First-principles data

formula; space group; system; method; remark; result
B-Nb2O5; C2/c, monoclinic; Sn substitutional on Nb (Sn_Nb); DD-RSH-CAM; this method missed its lab check on levels; full width at half maximum of the emission band at 300 K for electron capture at charge 0 0.79 eV
Mo(110) (clean surface); -; "reaction HfCl4 → HfCl3* + Cl* at a full inhibitor layer of aniline (bound by aniline → C6H6N* + ½ H2; 2.6 per nm²), 1.54 nm² cell"; r2SCAN+rVV10; "an unconfirmed saddle; the inhibitors move aside, over an unknown barrier"; "reacting Hf–Cl bond distance at the saddle point 3.57 angstrom; reacting Cl–Mo bond distance at the saddle point 2.61 angstrom"